Task: estimate the PBE result for Tl2ScAlF8 (space group I4/mmm) (remark: doubtful: it includes the strain energy of another functional's geometry).
Answer: mixing energy relative to TlAlF4 and TlScF4 in the P4/mmm structure -7.298 meV/atom